First-principles data

PbLu2Se4 (#119) was studied in r2SCAN+rVV10, where its density equals 7.52 g/cm³, its formation energy with respect to competing phases equals 124 meV/atom and its cohesion energy equals 4.84 eV/atom. Experimentally, PbLu2Se4 (orthorhombic, Pnma) has a density of 7.8206 g/cm³ (calculated from X-ray cell).

LiCa2CuN2 (#47) was studied in DFT-r2SCAN, where its density equals 3.23 g/cm³, its formation energy with respect to competing phases equals 43 meV/atom and its cohesion energy equals 3.92 eV/atom.

Cs2CoSiO4 (#82) was studied in DFT-PBE, where its density equals 4.93 g/cm³, its formation energy with respect to competing phases equals 104 meV/atom and its cohesion energy equals 4.76 eV/atom.

RbTaB2O6 (#31) was studied in DFT-PBE, where its density equals 4.37 g/cm³ and its cohesion energy equals 6.60 eV/atom.

KAgFe4O8 (R3m) was studied in r2SCAN+U, where its density equals 4.34 g/cm³ and its formation energy with respect to competing phases equals 120 meV/atom.

Hf2VCo4NiB2 (P4/mbm) was studied in DFT-r2SCAN, where its density equals 10.42 g/cm³, its cohesion energy equals 5.77 eV/atom and its electronic DOS g(EF) equals 0.594 per eV per atom.

CdClF (#74) was studied in DFT-r2SCAN, where its density equals 4.33 g/cm³.

Within DFT-r2SCAN, CeNiAl (#189) is found to have a density of 6.84 g/cm³, a formation energy with respect to competing phases of -33 meV/atom, a cohesion energy of 4.62 eV/atom and an electronic DOS g(EF) of 0.64 per eV per atom.

InGeTe3 (P-31m) was studied in r2SCAN+rVV10, where its density equals 5.94 g/cm³, its formation energy with respect to competing phases equals -27 meV/atom and its cohesion energy equals 3.11 eV/atom.

Within DFT-r2SCAN, Eu2CdAs2 (#36) is found to have a density of 6.89 g/cm³, a formation energy with respect to competing phases of -11 meV/atom, a cohesion energy of 3.38 eV/atom and an electronic DOS g(EF) of 0.07 per eV per atom.

CsAgCu2Te2 (#12) was studied in r2SCAN+rVV10, where its density equals 6.53 g/cm³ and its cohesion energy equals 3.30 eV/atom.

Within DFT-r2SCAN, Rb3VO(CO3)(O2)2 (#8) is found to have a density of 3.45 g/cm³, a formation energy with respect to competing phases of 51 meV/atom and a cohesion energy of 4.67 eV/atom.